DFT results

PBE gives ErRuSn (P-62m) a bulk modulus of 108 GPa.